First-principles data

Sc3ZrO(112) slab in P4/mmm, #123 by r²SCAN+rVV10 -> specific surface energy 1.5 J/m²
monoclinic double perovskite Sr2DyTaO6 by r²SCANh (remark: 4f levels left out) -> calculated bandgap energy 5.3 eV
InMo4O6 in P4/mbm, #127 by r²SCAN+U -> volume per atom 13 Å³ per atom
Ge(OH)Br in P-1 by r²SCAN+rVV10 -> formation energy -0.9 eV per atom
K2AsS3 in C2/m, #12 by r2SCAN meta-GGA -> phonon thermal conductivity κ_ph in the direction where it is highest, from the Boltzmann equation with r2SCAN at room temperature 1.04 W/m·K, lattice thermal conductivity enhancement on isotopic purification at room temperature (r2SCAN) 0.52 %
kesterite Cu2BeSnSe4 by r²SCAN with the gap of HSE06, with independent particles -> max. principal RI (λ = 1550 nm) 3.14
Ta2Te4O13 in Pc by r2SCAN meta-GGA -> formation energy -1.8 eV per atom
InSbS in C2/m by HSE06, on the structure from r²SCAN+rVV10, of the electrons alone, at long wavelengths -> Δn (HSE06) 0.515, HSE06 refractive index 2.826
Sr2La2O5 in Cmce, #64, temperature: 300, carriers: electrons, doping: 19 by r2SCAN meta-GGA -> second-best-axis μ_n at room temperature computed with AMSET 12 cm²/Vs, POP share of the total electron scattering rate at room temperature (pure crystal) 98 %, inverse electron lifetime due to polar phonons in the impurity-free crystal at room temperature 121.0 per ps, electron drift mobility μ computed using AMSET at a carrier density of 10¹⁹ cm⁻³ and 300 K 15 cm²/Vs, AMSET n-type conductivity at room temperature for n = 10¹⁹ cm⁻³ 24 S/cm, AMSET power factor at room temperature and optimal electron doping along the most favourable axis 8.7 μW/(cm K²)
Mg2SCl2 in P-3m1 by Boltzmann equation in r²SCAN+rVV10 -> Wigner coherence term as a fraction of the total lattice thermal conductivity at room temperature (r2SCAN, Boltzmann transport) 3.41 %, mean phonon Γ/ω at room temperature (r2SCAN BTE) 2.11 %
BiSb3S6 in Pmn21, #31 by DD-r²SCANH with spin-orbit coupling -> E_g^dir − E_g (DD-r2SCANH) 0.02 eV
Zr6Co2N in C2/m by r2SCAN meta-GGA -> formation energy -0.6 eV per atom